{"formula": "monoclinic ZrTiSnS6", "sg": "#8", "xc": "r²SCAN+D3(BJ)", "m_e* [m_e]": 0.74}
{"formula": "Ba2SrAl2O6", "sg": "C2/m", "xc": "r2SCAN meta-GGA", "m_e* [m_e]": 0.45}
{"formula": "trigonal MoNb4CN4", "sg": "#156", "xc": "TPSS", "theoretical bandgap energy [eV]": 0.00}
{"formula": "cubic TiNbVW", "sg": "#216", "case": "at 6 GPa", "xc": "OFR2", "theoretical bandgap energy [eV]": 0.00}
{"formula": "NaBiZr2O6", "sg": "R3", "xc": "r2SCAN meta-GGA", "remark": "without LO-TO splitting", "highest-frequency Γ mode without LO–TO splitting [cm⁻¹]": 775}
{"formula": "monoclinic GaAl2B2N5", "sg": "#8", "xc": "DFT (PBEsol)", "average electronic part of the relative permittivity": 5.139, "zero-frequency electronic refractive index (directional average)": 2.267}
{"formula": "monoclinic Al4Se3O2", "sg": "#12", "xc": "HSE06 hybrid DFT", "cell volume per atom [A^3/atom]": 16.2}
{"formula": "monoclinic LaLuNb2O8", "sg": "#8", "case": "+1% biaxial strain in the (001) plane", "xc": "r²SCAN+rVV10", "strain energy [meV/atom]": 2.089, "average in-plane normal stress (+ tensile, − compressive) [GPa]": 2.507}
{"formula": "tetragonal TiNi4Al5", "sg": "#123", "case": "on the lattice of CoNi4Al5", "xc": "DFT (PBEsol)", "electron-phonon resistivity at 300 K [μΩ cm]": 11.5}
{"formula": "tetragonal Rb3KS2", "sg": "#115", "xc": "DFT (PBEsol)", "m_e* [m_e]": 0.34}
{"formula": "monoclinic Mg3Al3Sb3SO2", "sg": "#8", "case": "on the lattice of Cd3Al3Sb3SO2", "xc": "r2SCAN meta-GGA", "wavenumber of the lowest-lying optical phonon at the Brillouin zone centre (negative if imaginary) [cm⁻¹]": 30.14}
{"formula": "orthorhombic SrTaNO2", "sg": "#46", "xc": "PET-OMAD-S (machine-learned potential)", "remark": "without LO-TO splitting", "highest-frequency Γ mode without LO–TO splitting [cm⁻¹]": 958}
{"formula": "orthorhombic Zn2HfO4", "sg": "#74", "xc": "DFT (PBEsol)", "theoretical bandgap energy [eV]": 2.09}
{"formula": "rhombohedral GaAl3BAs5", "sg": "#160", "case": "-2.25% biaxial strain in the (0001) plane, other dimensions held", "xc": "HSE06 hybrid DFT", "remark": "without LO-TO splitting", "highest-frequency Γ mode without LO–TO splitting [cm⁻¹]": 668}
{"formula": "monoclinic Ba6Se3Te2S", "sg": "#12", "xc": "DFT (PBEsol)", "cell volume per atom [A^3/atom]": 36.8}
{"formula": "RbScC2S5O", "sg": "P1", "xc": "r2SCAN meta-GGA", "ΔE_f [eV per atom]": -0.86}